DFT results

## the reaction CH3O* → HCHO* + H* on Si-terminated NbSi2(10-12)
optB88-vdW//rev-vdW-DF2 results
remark: the same calculation in rev-vdW-DF2 missed its lab check
activation energy (Ea) relative to the adsorbed reactant state: 1.63 eV

## Cl-covered Si(001)-2×1, strained by −3.0% in its plane, reaction GeH4(g) + Cl* → H* + GeH3Cl(g) (exchange with a surface group; the two bonds swap partners) at a surface Si atom, 2.22 nm² cell
transition-state theory on ωB97M-V//r2SCAN+rVV10 with a CCSD(T) cluster correction results
remark: not checked against measurements
lg(r/s⁻¹) per free surface site, gas → TS, 1 Torr, 400 °C: -10.6
lg(r/s⁻¹) per free surface site, gas → TS, 1 Torr, 600 °C: -7.4
lg(r/s⁻¹) per free surface site, gas → TS, 1 Torr, 800 °C: -5.4
lg(r/s⁻¹) per free surface site, gas → TS, 1 Torr, 1000 °C: -4.0

## a 4-atom Rh cluster on bare β-Si3N4(0001), unreacted with the surface
rev-vdW-DF2 results
remark: the same calculation in r2SCAN+rVV10 missed its lab check; the surface is metastable, as it has a lower form
energy of the heaped or upright form less the flat-lying form: 0.79 eV

## dissociative electron attachment to gas-phase SeCl(SH) yielding Se(SH)⁻ + Cl
CCSD(T)//ωB97X-D3(BJ) results
remark: not checked against measurements
thermodynamic threshold energy at 0 K: 0.37 eV

## amorphous Al2O3 with 7.2 OH per nm², C atom (in C2H4O; bonded to 3 H and C) of reacted MeCHO (bonded to the surface, from which H2O came loose), coverage 0.90 per nm²
PBEsol ΔSCF on r2SCAN+rVV10 geometries results
remark: not checked against measurements; one small patch, and a learned potential made the glass; the surface is metastable, as it has a lower form; other products may be lower
core-level C 1s binding-energy shift (relative to C bonded to 3 H and C in gaseous MeCHO): -1.69 eV

## supported cluster of 4 tungsten atoms on bare β-Mo2N(001), unreacted with the surface
r2SCAN+rVV10 results
remark: this method missed its lab check; rests on an intact structure that is metastable against reacting with the surface; the slab's magnetism may be an artefact
energy of the heaped or upright form less the flat-lying form: 1.59 eV

## clean Mo(110) surface, reaction Mo(C6H6)2 → C12H11Mo* + H* (by C-H scission) at a full inhibitor layer of acetic acid (bound by AcOH → C2H3O* + O* + ½ H2; 3.9 per nm²), less one molecule per cell,, 1.54 nm² cell
r2SCAN+rVV10 results
remark: not checked against measurements; a spectator ligand has slipped on or left its metal; a structure isn't fully relaxed; the inhibitors move aside, over an unknown barrier
ΔE_rxn (separated reactants → adsorbed products): -1.73 eV

## amorphous In-Ga-Zn-O (In:Ga:Zn = 1:1:4), Ga atom (bonded to 4 O; 2.97 Å from the defect) at an O vacancy (charge +2; the missing O was bonded to 1 In and 3 Zn; nearest metals In at 1.6 Å, Zn at 2.5 Å, Zn at 2.5 Å, Zn at 2.7 Å and Ga at 3.0 Å)
r2SCAN results
remark: not checked against measurements; a learned potential made the glass; without the cell's charged background, about 0.2 eV higher per unit of positive charge; with the core hole its sign may differ
ΔEB(Ga 1s, initial state) with respect to the pristine-film Ga average: 0.09 eV
initial-state contribution to the Ga 1s binding energy shift, referenced to the same atom with no defect present: 0.06 eV

## gas-phase reaction W(OMe)6 → WH(OMe)5 + HCHO
ωB97M-V//PBE0-D3(BJ) results
remark: not checked against measurements
reaction enthalpy at 298 K: 184.8 kJ mol⁻¹
free energy change ΔG for the reaction at 298 K, 1 bar: 135 kJ mol⁻¹
free energy change ΔG for the reaction at 500 K, 1 bar: 100 kJ mol⁻¹
free energy change ΔG for the reaction at 700 K, 1 bar: 66 kJ mol⁻¹

## dissociation of adsorbed C2H2 into 2 adsorbed CH on Rh(111) at an I precoverage of 4.0 nm⁻², 1.01 nm² cell
harmonic transition-state theory on rev-vdW-DF2 results
remark: this method missed its lab check on clean surfaces' barriers; only an estimate, as no saddle converged
log10(kf/s⁻¹) at 200 °C: 7.8
log10(kf/s⁻¹) at 300 °C: 8.7
log10(kf/s⁻¹) at 400 °C: 9.3
log10(k_rev/s⁻¹) at 300 °C, per site at unit coverages: 4.3

## anatase TiO2 (space group I41/amd), Cu on Ti's site, charge -1, spin 1, about D2d symmetry, nucleus: O with 2 Ti at 1.90 to 1.91 Å and 1 Cu at 1.99 Å, 1.99 Å from the atom with the most spin, mean of 2 alike
HSE06 results
p-orbital spin population in the atom's PAW sphere: 0.148 electrons

## wurtzite zinc(II) oxide, N–Zn complex (N(O)–Zn(i)), charge +2, spin 1/2, about C1 symmetry, nucleus: Zn with 3 O at 1.95 to 1.97 Å and 1 N at 2.09 Å, 2.09 Å from the atom with the most spin
HSE06 results
remark: the isotropic part lacks core polarization
a_iso(⁶⁷Zn): -12.0 MHz
⁶⁷Zn anisotropic hyperfine constant b (A∥ = a + 2b): 6.17 MHz

## amorphous In-Ga-O with In:Ga = 1:2, In atom (with a share of the trapped electrons; neighbours O at 2.14, 2.24, 2.37, 2.41 and 2.47 Å; nearest metal In at 2.72 Å; 2.52 Å from the defect) at an O vacancy holding one H (charge -1; as H on metal; the missing O was bonded to 2 In and 2 Ga; nearest metals Ga at 1.9 Å, Ga at 2.4 Å, In at 2.5 Å, In at 2.6 Å and In at 2.7 Å)
HSE06 on r2SCAN geometries results
remark: such values missed their lab check, which had only other elements; a learned potential made the glass; metals trap two of the electrons, and in HSE06 such forms are almost never as stable as charge +1
quadrupole coupling constant C_Q of ¹¹⁵In: -326 MHz
EFG tensor asymmetry: 0.68

## gaseous SiCl4(NHMe2), name: tetrachloro(dimethylamine)silicon
ωB97X-D3(BJ) results
shortest distance from the central silicon atom to a ligand chlorine atom: 2.073 angstrom
longest Si(center)–Cl(ligand) distance: 2.106 angstrom
distance between the silicon and nitrogen atoms: 2.123 angstrom
smallest ∠(Cl–Si–Cl): 94 °
widest Cl–Si–Cl angle: 122 °
narrowest Cl–Si–N angle: 85 °

## amorphous HfO2 film surface with an areal OH density of 6.7/nm², tetrakis(tert-butoxo)hafnium adsorbed on a full inhibitor layer of ethanol (bound by EtOH + OH* → C2H5O* + H2O; 5.9 per nm²), 1.19 nm² cell, gas at 10 Pa
transition-state theory on optB88-vdW//r2SCAN+rVV10 results
remark: not checked against measurements; crowded by its periodic images; one patch of a glass that a learned potential made; with estimated vibrations
log10 of the fractional coverage of physisorbed or chemisorbed intact molecules in equilibrium with the gas at 250 °C, not counting reactions: -3.9

## the gas-phase dissociative electron attachment e⁻ + InH2Et → InHEt⁻ + H
ωB97M-V//ωB97X-D3(BJ) results
remark: not checked against measurements
thermodynamic threshold energy at 0 K: 1.75 eV

## the aqueous equilibrium [MnCl3(H2O)2]⁻ + Cl⁻ ⇌ [MnCl4]²⁻ + 2 H2O
r2SCAN-D4/SMD//B3LYP-D4 with 12 explicit outer waters results
remark: the same calculation in ωB97M-V/SMD missed its lab check; the method's mean absolute error on like measurements is 1.9 log units
log10 of the complex formation constant at 25 °C: -4.6

## the gas-phase reaction AlMe2(OMe) → AlHMe2 + HCHO
ωB97M(2)//PBE0-D3(BJ) results
remark: not checked against measurements
reaction enthalpy at 298 K: 223.1 kJ mol⁻¹

## gaseous TeCl(SMe), name: chloro(methanethiolato)tellurium
ωB97X-D3(BJ) results
zero-point energy: 1.105 eV
smallest harmonic wavenumber: 70 cm^-1
highest harmonic frequency: 3186 cm^-1

## amorphous In-Ga-Zn-O (In:Ga:Zn = 2:1:1), In atom (bonded to 6 O; 2.66 Å from the defect) at interstitial H (charge -1; as a hydroxyl; nearest metals Ga at 2.4 Å, In at 2.7 Å, In at 2.7 Å, In at 2.8 Å and In at 2.8 Å)
r2SCAN results
remark: such values missed their lab check, which had only other elements; a learned potential made the glass; metals trap two of the electrons, and in HSE06 such forms are almost never as stable as charge +1
quadrupole coupling constant C_Q of ¹¹⁵In: 274 MHz
EFG tensor asymmetry: 0.58

## a 4-atom W cluster on bare TiN(100), lowest form found, unreacted with the surface
r2SCAN+rVV10 results
remark: this method missed its lab check
island binding energy per atom with respect to well-separated adatoms (> 0 if bound): 2.42 eV
detachment energy of one atom to an isolated adatom: 4.31 eV
E_f/atom, referenced to the bulk metal: 2.66 eV
average binding energy per atom of the supported cluster, free-atom reference (positive = bound): 5.69 eV
fragmentation energy, N → 2 + 2 atoms, both fragments adsorbed: 4.19 eV

## 4H-silicon carbide, Mo substituting for Si (Mo(Si)), on the quasi-cubic site of Si, net spin 1 μB at charge +1 and 2 μB at charge 0
DD-r2SCAN results
remark: from an extrapolated curve; such barriers missed their lab check, and real ones can be far lower
classical barrier to hole trapping by the defect in charge state 0, from configuration-coordinate curves: 0.63 eV

## gas-phase reaction SiMe3Cl + NH3 → SiMe2Cl(NH2) + CH4
ωB97M-V//PBE0-D3(BJ) in PySCF results
reaction enthalpy at 298 K: -63.3 kJ mol⁻¹

## β-molybdenum disilicide, O at an interstitial site (O(i))
DD-RSH-CAM results
remark: this charge state isn't settled
distance between O and its nearest neighbor Si in the 0 charge state: 1.65 angstrom
distance between O and its nearest neighbor Si in the -2 charge state: 1.69 angstrom